Computed values

compound & symmetry & case & method & result \\
\hline
Cr3Mo3Ge2 & R-3 & 2 + 2 superlattice & PBEsol & D(E) averaged from about 0.4 eV below to about 0.4 eV above E$_{F}$ 0.670 states/eV per atom; G$_{Hill}$ 130.4 GPa; aggregate Young's modulus Y (VRH) 333.5 GPa; polycrystalline Poisson's ratio ν (Hill average) 0.279; polycrystalline longitudinal sound velocity 6.798 km s⁻¹; polycrystalline transverse sound velocity 3.763 km s⁻¹ \\
monoclinic Ti$_{3}$Nb$_{3}$Si$_{2}$ & P2$_{1}$/m, No. 11 & superlattice period 2 + 2 & PBEsol & D(E) averaged from about 0.4 eV below to about 0.4 eV above E$_{F}$ 0.873 states/eV per atom \\
orthorhombic MnCo$_{2}$ & Fmmm, No. 69 & - & LDA & D(E) averaged from about 0.4 eV below to about 0.4 eV above E$_{F}$ 1.726 states/eV per atom; spin polarisation in the vicinity of the Fermi level -16.21 %; max. atomic spin moment m$_{s}$ 1.682 Bohr magnetons \\
HfTiC & R3m & 1 + 1 superlattice & PBEsol & D(E) averaged from about 0.4 eV below to about 0.4 eV above E$_{F}$ 0.461 states/eV per atom \\
orthorhombic NbPtSi & Pnma, No. 62 & - & r2SCAN & D(E) averaged from about 0.4 eV below to about 0.4 eV above E$_{F}$ 0.527 states/eV per atom \\
hexagonal Ba$_{4}$Pt$_{2}$AuZn & P$\bar{6}$m2, No. 187 & - & EV93 & D(E) averaged from about 0.4 eV below to about 0.4 eV above E$_{F}$ 0.751 states/eV per atom \\
tetragonal LaRhBC & P4/nmm, No. 129 & - & vdW-DF-cx & D(E) averaged from about 0.4 eV below to about 0.4 eV above E$_{F}$ 0.641 states/eV per atom \\
cubic Ba$_{4}$Mg$_{3}$Cd & Im$\bar{3}$m, No. 229 & - & r²SCAN+SOC & D(E) averaged from about 0.4 eV below to about 0.4 eV above E$_{F}$ 0.910 states/eV per atom \\